Simulation summary

Formula, Symmetry, Case, Functional, Remark, Result
Si diffusion along the Σ5(210)[001] symmetric tilt GB in bcc Mo, -, -, RPBE, the same calculation in r2SCAN missed its lab check, "Em of the substitutional Si–Mo vacancy pair along [001] 1.51 eV; Em of the substitutional Si–Mo vacancy pair along [1-20] 2.56 eV; Si interstitial/interstitialcy migration energy, [001] direction 1.33 eV"
amorphous In-Zn oxide (In:Zn = 1:3), -, "O atom (bonded to 1 In and 3 Zn; 3.64 Å from the defect) at an O vacancy (charge +2; the missing O was bonded to 1 In and 3 Zn; nearest metals Zn at 2.2 Å, Zn at 2.4 Å, Zn at 2.4 Å, In at 2.6 Å and Zn at 3.1 Å)", HSE06 on r²SCAN geometries, such values missed their lab check; a learned potential made the glass, ¹⁷O quadrupolar coupling constant C_Q -3.74 MHz
β-Si3N4(10-10) surface terminated with 4.5 NH2 and 4.5 NH per nm², -, "band of the N-H stretch of hydrogen-bonded NH2 bonded to Hf and Si (one mode per cell) at the reacting site after the step N-H* + Hf(NMe2)4 → N-Hf(NMe2)3* + HNMe2, 1.3 nm² per periodic cell", rev-vdW-DF2, not checked against measurements; the product may have lower forms, "infrared intensity I⊥ (per cell, field perpendicular to the surface plane) 1.6 km/mol"
Mg replacing Ga near the interface between an Al2O3 overlayer and Al0.25Ga0.75N(0001), -, "3.5 Å deep in Al0.25Ga0.75N, interface 1, Ga-face (0001) Al0.25Ga0.75N/Al2O3", TASK, one site in one model; one charge is only metastable; involves a charge at which the stack's own anions bond to each other; the same calculation in HSE06 missed its lab check, energy of the +1/0 transition level relative to the valence-band edge of Al0.25Ga0.75N -0.81 eV
cubic zinc selenide, -, tellurium-on-selenium substitution, r²SCAN with HSE06 band edges, -, only stable charge state 0.00 e
gaseous PdF(acac), -, name: (acetylacetonato)fluoropalladium, binary-encounter-Bethe (BEB) theory on Hartree-Fock orbitals with an ωB97M-V threshold, not checked against measurements, total electron ionization cross section at 10 eV 0.133 Å²; total electron ionization cross section at 12 eV 0.435 Å²; total electron ionization cross section at 15 eV 1.36 Å²; total electron ionization cross section at 20 eV 4.57 Å²; total electron ionization cross section at 30 eV 10.4 Å²; total electron ionization cross section at 50 eV 16.1 Å²
rhombohedral lanthanum aluminate, -, "titanium-on-aluminum substitution, spin state with total moment 0 μB for defect charge +1 and 1 μB for defect charge 0", DD-r²SCAN, such values missed their lab check, "Eem for electron capture at q = +1 (vertical, if radiative) 0.77 eV; vertical photoionisation energy for electron release from charge state 0 2.93 eV; photon energy of vertical emission on hole capture at charge 0, if radiative 3.31 eV; vertical excitation energy from the VBM to the defect level, initial charge state +1 5.48 eV"
amorphous In-Ga-Zn oxide (In:Ga:Zn = 5:1:6), -, "O atom (bonded to 1 In and 2 Zn at 1.86 to 2.12 Å), defect-free, quenched sample 5", r²SCAN, such values missed their lab check; a learned potential made the glass, ¹⁷O quadrupolar coupling constant C_Q 4.97 MHz; quadrupolar asymmetry 0.32
cobalt aluminide (CoAl), No. 221, "tensile axis ∥ [100], all other σij = 0", r²SCAN, "run without spin, though a magnetic state lies lower at the highest stress; past the first instability in r2SCAN", lateral strain ε_lat parallel to [010] at 57.5% axial extension -11.0 %; lateral strain ε_lat parallel to [010] at 60% axial extension -11.1 %; lateral strain ε_lat parallel to [010] at 62.5% axial extension -11.3 %; lateral strain ε_lat parallel to [010] at 65% axial extension -11.5 %; lateral strain ε_lat parallel to [010] at 67.5% axial extension -11.5 %; lateral strain ε_lat parallel to [010] at 70% axial extension -11.7 %
near-interface Ge_Si in the SiO2/Si3N4 system, -, "distance to interface 2 = 0.9 Å, in a-SiO2, nearest neighbors 1 × N, 3 × O", r²SCAN, one site in one model; a metastable level in HSE06; the same calculation in HSE06 missed its lab check, "E(0/-1) − EV, with EV of amorphous Si3N4 2.51 eV; E(-1/-2) − EV, with EV of amorphous Si3N4 2.47 eV"
amorphous Al2O3 with 7.2 F atoms/nm², -, "surface O atom (bonded to 3 Al; 2.4 Å below the adsorbate-free surface's top heavy atom) beside intact adsorbed MgCp2, surface concentration Γ = 0.90 nm⁻²", HSE06 ΔSCF on r²SCAN+rVV10 geometries, "its lab check passed, but had no case like this; one small patch, and a learned potential made the glass; the surface is metastable, as it has a lower form; partly dissociated, with a bond stretched by over 18%; a bond of the surface opens", binding energy Eb of the oxygen 1s level with respect to the vacuum level of the surface without adsorbates (calibrated to one measured line) 537.71 eV; O 1s binding energy shift relative to the substrate peak 0.00 eV
a-In–Ga–Zn–O with cation ratio In:Ga:Zn = 3:1:1, -, "In atom (with a share of the trapped electrons; neighbours O at 2.15, 2.18, 2.24 and 2.26 Å; nearest metal Zn at 2.68 Å; 3.42 Å from the defect) at interstitial H (charge -1; as a hydroxyl; nearest metals In at 2.3 Å, Zn at 2.3 Å, Zn at 2.6 Å, In at 2.7 Å and In at 2.8 Å)", LAK ΔSCF on r²SCAN geometries, "not checked against measurements; a learned potential made the glass; it may ionize in a larger cell; metals trap two of the electrons, and in HSE06 such forms are almost never as stable as charge +1; without the cell's charged background, about 0.2 eV higher per unit of positive charge", In 3d binding energy relative to the average for indium in the defect-free film -0.48 eV
elementary step Al(CH3)3* ⟶ Al(CH3)2* + CH3* on RuAl(100) (Al termination) precovered with 1.9 PF3/nm², -, slab cell with a surface area of 1.07 nm², rev-vdW-DF2, this method missed its lab check on clean surfaces' barriers, "reverse reaction barrier with respect to separately adsorbed products 0.38 eV; transition-state energy relative to the gas-phase reactant -1.00 eV; transition-state energy relative to that on the clean surface, both referenced to the gas phase -0.45 eV"
Y adatom on Rh(110), -, -, transition-state theory on RPBE with PBEsol's prefactor, the same calculation in r2SCAN+rVV10 missed its lab check on barriers, per-path rate constant for hopping in the lowest-barrier direction at 25 °C 3.6e+10 s⁻¹
perovskite CaTiO3 with 1 Bi for Ca and 1 Sc for Ti in 8 formula units, -, "one quasi-random cell, stress-free, space group P1, pseudocubic axes a ≤ b ≤ c", PBEsol, the same calculation in PBEsol on the r2SCAN+rVV10 structure missed its lab check, ion-clamped dielectric constant in the a direction 6.08; electronic dielectric constant ε∞ along b 6.05; clamped-ion dielectric constant in the c direction 6.08
a-In–Ga–Zn–O with cation ratio In:Ga:Zn = 1:1:2, -, "O atom (bonded to 1 Ga and 2 Zn; 3.90 Å from the defect) at an O vacancy holding one H (charge -1; as H on metal; the missing O was bonded to 2 In and 2 Zn; nearest metals Zn at 1.7 Å, Zn at 2.0 Å, In at 2.1 Å, In at 2.1 Å and In at 3.1 Å)", LAK on r²SCAN geometries, "such values missed their lab check; a learned potential made the glass; it may ionize in a larger cell; metals trap two of the electrons, and in HSE06 such forms are almost never as stable as charge +1", ¹⁷O quadrupolar coupling constant C_Q 4.12 MHz